r2SCAN meta-GGA run on titanium [P63/mmc], substitutional Li on the Ti site at the maximum of the generalized stacking fault energy (GSFE) curve for 1/3[-12-10] slip on the (10-10) plane (remark: this method probably overstates the magnetism) finished: μ(Li) at the nearest site to the fault plane = 0.01 Bohr magnetons, magnetic moment of Li far from the fault = 0.00 Bohr magnetons
r2SCAN meta-GGA run on Ta2AlC [P63/mmc], vacancy-assisted Li migration, substitutional on the Al site, paired with V_Al finished: magnetic moment of the lithium atom in the minimum-energy configuration = 0 Bohr magnetons, relaxation volume in the lowest-energy state = 0.6 Å³, closest Li-Ta contact in the lowest-energy structure = 2.86 angstrom, closest Li-Al contact in the lowest-energy structure = 3.00 angstrom